Relaxed structures from a DFT study of interstitial H near the interface of monoclinic ZrO2(001) on amorphous SiO2

They can include metastable forms and reference structures, such as a clean host or a free molecule. Learned potentials proposed many of the starting structures, and made any amorphous part.

A periodic cell (HO178Si39Zr50, charge +1), relaxed in r2SCAN:
268
Lattice="11.5549 0 0 0.1303 11.6515 0 0 0 26.6745" pbc="T T T"
O 10.546 1.864 0.034
O 2.877 8.694 0.02
O 3.421 11.385 0.028
O 7.991 8.966 0.085
O 6.066 4.177 0.227
O 1.205 6.762 0.218
O 2.723 2.267 0.419
O 0.564 9.348 0.443
O 7.471 0.296 0.544
O 9.742 5.296 0.589
Zr 5.703 11.501 0.558
O 5.503 7.06 0.66
Zr 3.574 6.812 0.838
Zr 10.037 9.098 0.936
Zr 7.7 4.572 1.126
Zr 0.739 2.262 1.181
Zr 9.138 0.839 1.338
Zr 4.656 3.205 1.315
Zr 2.372 10.171 1.494
Zr 0.103 5.623 1.565
Zr 6.821 8.089 1.619
O 1.137 0.325 1.737
O 8.29 2.766 1.735
O 3.562 4.955 1.712
O 5.811 9.833 1.813
O 10.697 7.44 1.985
O 5.424 1.483 2.312
O 7.734 6.239 2.399
O 10.122 10.817 2.355
O 0.839 3.811 2.517
O 3.234 8.437 2.523
O 10.828 1.776 2.708
O 8.627 8.763 2.673
O 6.253 4.087 2.76
O 3.79 11.063 2.771
O 1.613 6.319 2.863
O 8.108 0.612 3.226
O 3.445 2.881 3.166
O 10.365 5.201 3.247
O 1.162 9.831 3.219
O 5.846 7.674 3.434
Zr 0.145 0.024 3.62
Zr 7.109 2.36 3.63
Zr 2.575 4.676 3.692
Zr 9.51 7.061 3.668
Zr 4.791 9.458 3.714
Zr 3.913 1.09 3.977
Zr 8.65 10.439 4.035
Zr 10.855 3.415 4.118
Zr 6.286 5.769 4.104
Zr 1.707 8.031 4.089
O 1.859 0.818 4.403
O 6.623 10.16 4.423
O 8.836 3.093 4.482
O 4.279 5.453 4.464
O 11.236 7.663 4.561
O 5.802 1.386 4.999
O 10.528 10.69 5.018
O 1.216 3.715 5.095
O 8.18 6.033 5.065
O 3.575 8.371 5.133
O 11.156 1.529 5.344
O 8.93 8.514 5.314
O 4.33 10.859 5.339
O 6.561 3.865 5.353
O 2.013 6.17 5.44
O 3.511 2.145 5.864
O 10.48 4.476 5.947
O 1.277 9.135 5.891
O 8.251 11.479 5.893
O 5.905 6.717 6.01
Zr 1.508 1.807 6.285
Zr 8.445 4.157 6.311
Zr 10.832 8.785 6.295
Zr 6.237 11.128 6.273
Zr 3.877 6.457 6.378
Zr 9.865 0.509 6.684
Zr 5.237 2.843 6.678
Zr 7.652 7.492 6.714
Zr 3.026 9.796 6.714
Zr 0.683 5.15 6.752
O 6.67 9.285 7.092
O 2.064 11.614 7.057
O 8.952 2.348 7.155
O 4.298 4.635 7.159
O 11.334 6.984 7.202
O 10.848 10.469 7.636
O 6.131 1.146 7.652
O 1.54 3.451 7.732
O 8.51 5.794 7.711
O 3.914 8.099 7.751
O 9.332 8.363 7.942
O 4.715 10.684 7.947
O 11.547 1.382 8
O 6.95 3.722 7.978
O 2.364 6.014 8.088
O 8.749 0.192 8.522
O 4.152 2.513 8.525
O 1.904 9.453 8.514
O 11.104 4.814 8.624
O 6.582 7.179 8.649
Zr 7.846 1.989 8.911
Zr 5.591 8.971 8.94
Zr 1.002 11.296 8.9
Zr 3.179 4.288 9.019
Zr 10.223 6.662 8.957
Zr 4.609 0.692 9.282
Zr 9.35 10.024 9.303
Zr 11.573 3.007 9.405
Zr 6.965 5.336 9.358
Zr 2.399 7.689 9.425
O 2.599 0.364 9.698
O 7.349 9.666 9.753
O 9.565 2.584 9.938
O 4.952 4.994 9.865
O 0.409 7.243 9.92
O 11.232 10.305 10.211
O 6.499 0.955 10.279
O 8.851 5.605 10.338
O 1.835 3.314 10.387
O 4.308 7.886 10.382
O 9.633 8.153 10.529
O 5.082 10.388 10.548
O 0.342 1.106 10.642
O 7.255 3.454 10.558
O 2.663 5.708 10.762
O 4.203 1.776 11.082
O 2.02 8.972 11.134
O 8.931 11.108 11.172
O 11.137 4.074 11.366
O 6.556 6.299 11.399
Zr 2.212 1.327 11.599
Zr 9.095 3.787 11.635
Zr 7.012 10.616 11.639
Zr 4.56 6.024 11.654
Zr 11.598 8.489 11.655
Zr 6.024 2.33 11.811
Zr 10.591 0.092 11.905
Zr 8.373 7.222 11.861
Zr 3.773 9.608 11.927
Zr 1.308 4.785 12.211
O 2.893 11.292 12.318
O 7.441 8.857 12.424
O 4.893 4.027 12.566
O 1.288 7.027 12.724
O 11.03 10.021 12.725
O 9.584 1.783 12.847
O 7.136 0.779 12.894
O 10.267 7.401 12.909
O 2.404 3.035 12.964
O 8.941 5.398 12.97
O 3.888 7.783 13.003
O 7.565 3.195 13.091
O 5.351 10.716 13.127
O 0.548 0.633 13.339
O 3.076 5.466 13.417
O 4.758 1.776 13.594
Si 3.889 3.265 13.633
Si 8.179 1.802 13.674
Si 2.609 7 13.677
O 11.479 5.107 13.828
Si 10.181 6.053 13.844
Si 4.964 0.223 14.237
O 1.573 9.83 14.354
Si 0.72 11.26 14.588
O 3.73 11.619 15.004
O 3.835 3.545 15.188
O 9.502 6.529 15.219
O 2.357 7.469 15.197
O 10.806 10.832 15.18
O 8.13 1.72 15.285
O 6.065 0.258 15.407
H 11.238 4.357 15.746
Si 1.831 8.913 15.699
O 1.315 0.222 15.938
Si 6.863 1.357 16.28
Si 2.919 11.33 16.356
O 5.945 2.684 16.547
O 10.723 4.211 16.549
O 0.437 8.821 16.494
O 9.446 8.883 16.451
Si 10.722 9.855 16.477
Si 4.575 3.573 16.625
Si 9.101 7.305 16.579
O 2.905 9.717 16.604
O 4.769 5.142 16.918
O 7.516 7.328 16.904
O 3.403 0.39 17.645
O 7.297 0.667 17.667
O 3.54 3.002 17.718
O 9.879 6.512 17.744
Si 10.875 5.221 17.794
O 5.117 7.617 17.836
O 10.715 10.814 17.757
O 0.837 5.804 17.896
O 6.889 9.732 17.915
Si 6.655 8.138 18.027
Si 4.647 6.099 18.218
Si 3.173 1.693 18.583
Si 7.32 11.074 18.73
O 3.2 6.083 18.926
O 1.643 1.746 19.074
O 10.538 4.398 19.147
O 5.735 5.486 19.248
Si 1.626 6.236 19.242
Si 10.382 10.916 19.33
O 7.12 7.697 19.529
O 8.762 10.939 19.474
O 1.307 7.772 19.606
O 4.198 1.604 19.811
O 6.153 11.32 19.822
O 10.957 0.587 19.937
O 11.036 9.63 20.062
Si 6.665 6.329 20.263
Si 0.69 1.471 20.364
O 1.06 5.306 20.461
Si 11.29 4.357 20.584
O 7.941 5.436 20.643
Si 0.88 8.979 20.561
O 2.105 10.061 20.57
Si 5.101 0.632 20.733
O 0.178 2.864 20.96
O 1.573 0.784 21.536
O 6.153 1.584 21.523
O 5.743 6.661 21.57
O 4.17 11.422 21.649
O 10.24 4.797 21.739
Si 2.572 11.085 21.757
O 5.424 4.075 22.01
Si 8.659 4.927 21.999
O 0.645 8.492 22.093
Si 6.43 2.878 22.445
O 7.941 3.505 22.427
Si 5.178 5.562 22.614
O 3.64 5.717 23.033
O 8.423 6.109 23.101
O 2.076 10.405 23.166
Si 0.887 9.306 23.466
O 6.039 2.363 23.938
O 6.019 5.718 24
O 11.067 9.973 23.983
O 10.146 0.698 24.334
O 1.629 4.819 24.321
Si 7.368 6.535 24.256
O 11.357 2.977 24.413
O 7.099 8.111 24.406
O 8.464 10.31 24.43
Si 3.191 5.159 24.499
O 3.486 1.357 24.572
O 1.296 8.27 24.63
O 10.662 5.45 24.827
Si 9.952 10.813 24.783
Si 4.745 2.377 24.878
O 4.041 3.823 24.884
Si 0.293 4.38 25.064
Si 11.146 1.601 25.189
Si 7.372 9.457 25.286
O 1.068 0.991 25.639
O 8.078 5.997 25.645
O 6.059 10.316 25.643
O 3.477 6.202 25.658
Si 9.706 6.195 25.892
Si 2.692 1.041 25.956
O 10.142 7.717 26.046
Si 1.372 8.231 26.227
O 5.169 1.819 26.36
O 10.049 10.838 26.408
O 0.543 4.113 26.667

A periodic cell (HO178Si39Zr50, net moment 1 μB), relaxed in r2SCAN:
268
Lattice="11.5549 0 0 0.1303 11.6515 0 0 0 26.6745" pbc="T T T"
O 0.55 4.125 0.044
O 10.599 1.854 0.097
O 2.904 8.716 0.078
O 8.023 8.919 0.101
O 3.483 11.42 0.064
O 1.192 6.806 0.196
O 6.216 4.2 0.304
O 2.795 2.3 0.488
O 9.74 5.356 0.533
O 0.6 9.386 0.485
O 7.51 0.282 0.6
Zr 5.74 11.495 0.663
O 5.489 7.08 0.757
Zr 3.561 6.83 0.967
Zr 10.088 9.084 0.982
Zr 0.801 2.254 1.237
Zr 7.831 4.529 1.237
Zr 9.195 0.793 1.396
Zr 4.771 3.218 1.386
Zr 2.431 10.183 1.548
Zr 0.143 5.637 1.585
Zr 6.875 8.053 1.671
O 1.209 0.324 1.788
O 8.388 2.718 1.821
O 3.658 4.932 1.758
O 5.922 9.821 1.895
O 10.754 7.434 2.036
O 5.505 1.465 2.365
O 10.199 10.786 2.409
O 0.91 3.819 2.549
O 7.8 6.219 2.469
O 3.31 8.442 2.575
O 8.694 8.731 2.738
O 10.906 1.756 2.759
O 6.347 4.044 2.838
O 1.724 6.325 2.824
O 3.893 11.055 2.786
O 3.537 2.869 3.222
O 10.394 5.162 3.227
O 8.177 0.56 3.279
O 1.237 9.814 3.268
O 5.92 7.646 3.499
Zr 0.211 0.008 3.689
Zr 7.203 2.319 3.714
Zr 2.646 4.658 3.728
Zr 9.579 7.035 3.745
Zr 4.879 9.437 3.771
Zr 3.995 1.071 4.032
Zr 1.784 8.012 4.145
Zr 8.736 10.399 4.112
Zr 10.942 3.394 4.165
Zr 6.373 5.743 4.183
O 1.947 0.775 4.444
O 4.364 5.423 4.501
O 6.713 10.104 4.495
O 8.932 3.036 4.551
O 11.327 7.58 4.634
O 5.891 1.339 5.057
O 1.298 3.679 5.113
O 8.273 5.994 5.139
O 10.617 10.655 5.075
O 3.659 8.331 5.183
O 11.242 1.493 5.386
O 6.668 3.818 5.418
O 2.092 6.133 5.447
O 9.043 8.465 5.417
O 4.416 10.819 5.381
O 3.602 2.101 5.903
O 1.364 9.092 5.934
O 8.332 11.447 5.936
O 10.564 4.475 5.958
O 5.996 6.677 6.074
Zr 1.597 1.758 6.337
Zr 6.327 11.066 6.341
Zr 8.548 4.08 6.398
Zr 3.959 6.416 6.421
Zr 10.942 8.701 6.406
Zr 5.343 2.777 6.732
Zr 9.957 0.442 6.758
Zr 0.763 5.117 6.809
Zr 7.756 7.415 6.823
Zr 3.124 9.745 6.783
O 2.181 11.559 7.113
O 9.059 2.282 7.228
O 4.407 4.584 7.174
O 6.797 9.228 7.152
O 11.481 6.963 7.359
O 6.228 1.075 7.716
O 1.627 3.419 7.722
O 10.94 10.387 7.696
O 8.628 5.714 7.808
O 4.02 8.04 7.809
O 0.1 1.294 8.018
O 7.064 3.651 8.038
O 4.82 10.617 7.986
O 2.468 5.966 8.096
O 9.44 8.252 8.1
O 4.255 2.453 8.531
O 8.82 0.077 8.556
O 11.133 4.729 8.617
O 1.978 9.36 8.558
O 6.705 7.108 8.72
Zr 7.908 1.895 9.011
Zr 3.345 4.245 9.024
Zr 5.727 8.914 8.992
Zr 1.111 11.233 8.972
Zr 10.319 6.56 9.142
Zr 4.702 0.639 9.355
Zr 0.101 2.932 9.419
Zr 9.461 9.944 9.398
Zr 7.171 5.244 9.454
Zr 2.519 7.617 9.493
O 2.713 0.267 9.765
O 7.467 9.587 9.815
O 5.159 4.991 9.886
O 9.64 2.385 9.98
O 0.579 6.906 10.16
O 1.99 3.206 10.306
O 11.351 10.211 10.271
O 6.555 0.874 10.4
O 4.449 7.854 10.429
O 9.013 5.447 10.478
O 7.325 3.345 10.621
O 5.186 10.341 10.581
O 0.464 1.017 10.652
O 2.952 5.69 10.701
O 9.825 7.984 10.818
O 4.251 1.812 11.061
O 2.101 8.889 11.172
O 9.053 11.069 11.183
O 11.198 3.821 11.322
Zr 4.825 6.067 11.633
O 6.785 6.259 11.556
Zr 2.316 1.36 11.664
Zr 9.156 3.609 11.669
Zr 1.324 4.873 11.72
Zr 7.128 10.55 11.691
Zr 0.152 8.342 11.815
Zr 10.698 0.011 11.924
Zr 5.994 2.181 12.033
Zr 3.869 9.607 11.966
Zr 8.526 7.121 12.399
O 3.052 11.295 12.377
O 7.678 8.847 12.478
O 4.978 4.031 12.58
O 2.418 3.234 12.847
O 1.516 6.927 12.75
O 11.087 9.932 12.792
O 9.693 1.68 12.944
O 7.314 0.59 12.992
O 4.024 7.787 13.063
O 7.606 3.042 13.165
O 9.337 4.973 13.181
O 5.526 10.435 13.179
O 0.714 0.704 13.263
O 10.614 7.086 13.263
O 4.884 1.384 13.572
Si 3.699 3.887 13.588
O 3.399 5.508 13.676
Si 2.766 7.009 13.747
Si 8.276 1.676 13.754
O 0.356 4.822 13.756
Si 10.491 5.662 14.071
H 0.481 4.019 14.273
Si 5.235 11.601 14.293
O 1.607 9.923 14.357
O 8.332 7 14.47
Si 0.885 11.416 14.566
O 3.883 3.349 15.06
O 3.993 11.008 15.137
O 2.34 7.537 15.214
O 10.933 11.161 15.162
O 8.202 1.66 15.381
O 6.184 0.127 15.492
O 9.075 9.262 15.649
O 10.451 5.355 15.662
Si 1.621 8.925 15.656
O 1.615 0.432 15.785
Si 8.402 7.784 15.861
O 11.627 8.77 16.08
Si 10.464 9.925 16.113
Si 6.877 1.318 16.311
Si 2.994 11.205 16.367
O 5.953 2.66 16.511
Si 4.568 3.513 16.506
O 6.925 7.906 16.483
O 4.708 5.112 16.753
O 2.457 9.719 16.801
O 9.246 7.052 17.077
Si 10.39 5.923 17.188
O 3.524 0.315 17.616
O 3.472 2.959 17.552
O 0.278 6.547 17.576
O 10.331 10.503 17.598
O 4.694 7.682 17.661
O 7.214 0.742 17.787
Si 6.187 8.33 17.843
Si 4.284 6.13 17.953
O 6.387 9.92 17.98
O 2.717 6.049 18.288
Si 3.107 1.66 18.428
O 10.125 4.791 18.351
O 1.53 1.597 18.759
Si 7.075 11.138 18.8
Si 1.266 6.446 18.853
O 5.143 5.606 19.219
O 6.752 7.688 19.235
Si 10.134 10.73 19.172
O 8.529 10.783 19.458
O 10.777 0.438 19.582
O 1.329 7.85 19.633
O 4.024 1.741 19.74
Si 10.848 4.452 19.8
O 0.668 5.314 19.845
Si 0.406 1.479 19.927
O 11.227 2.906 20.023
O 10.847 9.521 19.989
O 5.982 11.452 19.95
Si 6.243 6.409 20.082
O 7.497 5.457 20.387
Si 0.746 9.041 20.535
O 1.839 10.252 20.502
Si 4.858 0.793 20.743
O 9.901 4.843 21.055
O 1.198 1.022 21.289
O 5.509 6.808 21.484
O 3.701 0.014 21.613
O 5.883 1.73 21.559
Si 8.415 5.014 21.641
Si 2.227 11.35 21.65
O 5.284 4.216 22.045
O 0.584 8.581 22.086
O 7.807 3.601 22.224
Si 6.298 3.012 22.429
Si 5.091 5.725 22.614
O 8.372 6.205 22.763
O 1.754 10.697 23.08
O 3.597 5.853 23.158
Si 0.777 9.421 23.458
O 6.061 5.898 23.9
O 6.088 2.492 23.956
O 10.899 9.908 24.007
Si 7.468 6.647 24.054
O 7.217 8.22 24.304
O 10.222 0.703 24.388
O 1.72 4.731 24.406
O 11.357 2.998 24.467
O 8.39 10.476 24.538
O 3.554 1.45 24.631
Si 3.24 5.205 24.611
O 1.358 8.472 24.632
O 10.79 5.518 24.807
Si 4.828 2.451 24.949
Si 9.915 10.855 24.853
O 4.164 3.916 24.984
Si 0.343 4.386 25.111
Si 11.199 1.618 25.253
Si 7.376 9.48 25.333
O 8.219 6.065 25.376
O 1.14 1.05 25.695
O 6.039 10.27 25.75
O 3.476 6.251 25.768
Si 9.774 6.251 25.828
Si 2.771 1.093 26.013
O 10.223 7.764 26.057
Si 1.403 8.289 26.235
O 5.26 1.856 26.41
O 10.064 10.851 26.473

A periodic cell (HO178Si39Zr50, charge +1), relaxed in HSE06:
268
Lattice="11.5549 0 0 0.1303 11.6515 0 0 0 26.6745" pbc="T T T"
O 0.531 4.124 0.04
O 10.544 1.867 0.086
O 2.863 8.708 0.067
O 7.987 8.963 0.107
O 3.423 11.403 0.074
O 6.08 4.178 0.279
O 1.2 6.778 0.254
O 2.728 2.287 0.477
O 0.558 9.358 0.49
O 7.473 0.305 0.593
O 9.727 5.308 0.615
Zr 5.719 11.508 0.571
O 5.477 7.092 0.713
Zr 3.559 6.827 0.869
Zr 10.031 9.107 0.96
Zr 0.737 2.272 1.218
Zr 7.699 4.575 1.175
Zr 9.131 0.857 1.386
Zr 4.661 3.221 1.357
Zr 2.369 10.188 1.534
Zr 0.091 5.641 1.599
Zr 6.811 8.107 1.647
O 3.57 4.971 1.747
O 1.137 0.34 1.774
O 8.285 2.772 1.774
O 5.805 9.849 1.832
O 10.678 7.445 2.006
O 5.42 1.51 2.347
O 7.721 6.258 2.421
O 10.112 10.837 2.383
O 0.833 3.829 2.545
O 3.225 8.461 2.556
O 10.838 1.791 2.735
O 8.627 8.779 2.688
O 6.266 4.101 2.795
O 3.787 11.074 2.805
O 1.611 6.333 2.879
O 3.455 2.903 3.201
O 1.168 9.853 3.25
O 8.116 0.631 3.264
O 10.369 5.219 3.272
O 5.852 7.697 3.459
Zr 0.146 0.038 3.64
Zr 7.108 2.373 3.657
Zr 2.574 4.694 3.703
Zr 9.506 7.076 3.682
Zr 4.789 9.473 3.73
Zr 3.909 1.106 3.999
Zr 10.855 3.43 4.142
Zr 6.28 5.79 4.125
Zr 1.704 8.046 4.11
Zr 8.647 10.451 4.056
O 1.856 0.841 4.417
O 6.623 10.183 4.433
O 8.837 3.117 4.493
O 4.277 5.476 4.474
O 11.231 7.692 4.562
O 5.795 1.399 5.016
O 10.523 10.706 5.031
O 1.213 3.729 5.111
O 8.171 6.048 5.075
O 3.568 8.387 5.146
O 8.934 8.519 5.319
O 11.159 1.535 5.355
O 6.566 3.868 5.365
O 2.017 6.175 5.443
O 4.338 10.862 5.351
O 3.513 2.139 5.882
O 1.278 9.127 5.909
O 8.254 11.472 5.91
O 10.482 4.475 5.96
O 5.904 6.72 6.02
Zr 1.51 1.815 6.286
Zr 8.446 4.164 6.312
Zr 10.833 8.794 6.294
Zr 6.24 11.134 6.274
Zr 3.877 6.465 6.375
Zr 9.865 0.517 6.691
Zr 5.236 2.852 6.685
Zr 7.651 7.5 6.719
Zr 3.026 9.807 6.719
Zr 0.684 5.157 6.756
O 2.053 11.615 7.048
O 8.939 2.348 7.143
O 4.288 4.639 7.149
O 6.663 9.286 7.084
O 11.321 6.982 7.187
O 10.845 10.478 7.636
O 6.129 1.155 7.65
O 1.54 3.462 7.734
O 8.506 5.804 7.706
O 3.911 8.11 7.747
O 9.34 8.37 7.932
O 4.726 10.69 7.942
O 11.556 1.39 7.995
O 6.96 3.73 7.971
O 2.371 6.023 8.075
O 8.768 0.207 8.526
O 4.169 2.528 8.525
O 1.923 9.473 8.516
O 11.119 4.827 8.618
O 6.593 7.19 8.642
Zr 7.849 1.995 8.895
Zr 10.227 6.667 8.937
Zr 5.598 8.976 8.923
Zr 1.006 11.306 8.885
Zr 3.183 4.297 8.998
Zr 4.617 0.702 9.268
Zr 6.968 5.344 9.346
Zr 9.354 10.03 9.295
Zr 11.579 3.017 9.397
Zr 2.401 7.699 9.41
O 2.604 0.389 9.666
O 7.354 9.686 9.726
O 4.956 5.009 9.838
O 9.569 2.609 9.907
O 0.411 7.264 9.888
O 11.236 10.315 10.194
O 6.502 0.967 10.26
O 8.849 5.613 10.316
O 1.836 3.325 10.375
O 4.307 7.893 10.36
O 7.263 3.454 10.537
O 9.64 8.149 10.507
O 5.091 10.381 10.529
O 0.355 1.105 10.628
O 2.673 5.704 10.731
O 4.216 1.766 11.061
O 2.024 8.954 11.119
O 8.942 11.088 11.162
O 11.142 4.069 11.341
O 6.559 6.3 11.369
Zr 2.232 1.325 11.561
Zr 9.102 3.785 11.602
Zr 4.566 6.026 11.612
Zr 11.602 8.479 11.629
Zr 7.022 10.608 11.612
Zr 6.033 2.33 11.789
Zr 8.378 7.218 11.831
Zr 10.609 0.072 11.882
Zr 3.776 9.607 11.896
Zr 1.316 4.775 12.179
O 2.89 11.284 12.267
O 7.442 8.848 12.377
O 4.903 4.022 12.527
O 1.286 7.003 12.684
O 11.047 10.005 12.696
O 9.585 1.76 12.805
O 7.131 0.776 12.86
O 2.415 3.03 12.933
O 8.941 5.395 12.927
O 10.265 7.392 12.876
O 3.885 7.776 12.959
O 7.584 3.181 13.051
O 5.349 10.712 13.094
O 0.535 0.607 13.322
O 3.083 5.457 13.364
O 4.763 1.774 13.561
Si 8.187 1.786 13.636
Si 3.9 3.268 13.597
Si 2.611 6.988 13.629
O 11.476 5.098 13.787
Si 10.179 6.042 13.806
Si 4.97 0.221 14.203
O 1.577 9.808 14.321
Si 0.714 11.227 14.56
O 3.743 11.618 14.982
O 3.872 3.562 15.149
O 2.365 7.45 15.148
O 8.137 1.706 15.248
O 9.49 6.5 15.182
O 10.81 10.793 15.167
O 6.073 0.255 15.367
H 11.241 4.338 15.726
Si 1.844 8.891 15.659
O 1.317 0.189 15.902
Si 6.874 1.344 16.248
Si 2.92 11.306 16.319
O 9.465 8.838 16.423
O 5.961 2.671 16.521
O 10.746 4.172 16.535
Si 9.092 7.27 16.547
O 0.458 8.789 16.462
Si 10.737 9.811 16.457
Si 4.589 3.554 16.597
O 2.923 9.693 16.553
O 4.769 5.115 16.928
O 7.511 7.321 16.887
O 3.374 0.351 17.628
O 7.298 0.639 17.63
O 3.545 2.953 17.66
O 9.854 6.46 17.707
O 10.731 10.748 17.749
Si 10.866 5.187 17.777
O 5.114 7.59 17.827
O 0.813 5.796 17.897
O 6.879 9.71 17.922
Si 6.648 8.116 18.019
Si 4.629 6.08 18.218
Si 3.168 1.666 18.549
Si 7.323 11.063 18.712
O 3.174 6.077 18.908
O 1.645 1.747 19.053
O 10.524 4.367 19.128
Si 1.603 6.213 19.244
O 5.697 5.472 19.266
Si 10.387 10.887 19.314
O 8.768 10.926 19.443
O 7.105 7.668 19.519
O 1.276 7.736 19.642
O 4.196 1.581 19.774
O 6.175 11.334 19.816
O 10.963 0.567 19.891
O 11.031 9.619 20.084
Si 0.687 1.451 20.332
Si 6.637 6.315 20.268
O 1.042 5.265 20.449
Si 11.269 4.323 20.566
O 7.907 5.417 20.647
Si 0.865 8.954 20.587
O 2.105 10.016 20.579
Si 5.094 0.627 20.716
O 0.159 2.831 20.939
O 1.568 0.754 21.497
O 6.112 1.593 21.529
O 5.722 6.659 21.575
O 4.163 11.407 21.621
O 10.212 4.762 21.714
Si 2.568 11.064 21.741
O 5.405 4.082 22.048
Si 8.637 4.909 21.993
O 0.629 8.492 22.125
O 7.916 3.494 22.433
Si 6.404 2.874 22.461
Si 5.17 5.574 22.638
O 3.638 5.728 23.076
O 8.423 6.097 23.092
O 2.074 10.407 23.16
Si 0.885 9.318 23.487
O 6.021 2.351 23.952
O 6.025 5.751 24.008
O 11.07 9.995 24.001
Si 7.386 6.549 24.251
O 10.157 0.71 24.382
O 1.642 4.804 24.375
O 7.125 8.127 24.409
O 11.344 2.993 24.466
Si 3.198 5.166 24.541
O 8.472 10.323 24.455
O 3.475 1.378 24.623
O 1.295 8.306 24.67
Si 9.958 10.823 24.813
Si 4.744 2.385 24.913
O 4.062 3.838 24.922
O 10.681 5.473 24.867
Si 0.296 4.391 25.112
Si 11.145 1.617 25.242
Si 7.384 9.462 25.306
O 8.092 6.013 25.638
O 1.072 1.034 25.706
O 3.472 6.207 25.702
O 6.076 10.328 25.669
Si 9.707 6.207 25.92
Si 2.7 1.066 26.015
O 10.144 7.727 26.088
Si 1.361 8.249 26.267
O 5.165 1.829 26.395
O 10.045 10.832 26.436
